Ba2BN2F (Pnma), antisite N on the F sublattice, growth conditions giving the lowest defect formation energy by r2SCAN with HSE06 band edges => defect formation energy of the 0 charge state for EF at the valence band edge 3.28 eV, defect formation energy of the -1 charge state for EF at the valence band edge 4.34 eV, defect formation energy of the -2 charge state for EF at the valence band edge 6.56 eV